Q: What does r2SCAN+rVV10 give for a 2-atom Ti cluster on bare Ge(100), with buckled dimers (p(2×2)) (lowest form found, including any reaction with the surface) (remark: it reacts with the surface, and a lower structure may well be missing)?
A: The shortest intracluster Ti–Ti distance is 3.42 Å, the shortest adsorbate–Ge(surface) distance is 2.54 Å, the net atomic charge summed over the cluster, Bader method is 2.58 e, the total Hirshfeld spin moment of the cluster is 0.0 μ_B and the cluster–substrate binding energy excluding the relaxation of the detached cluster (positive = bound) is 8.95 eV.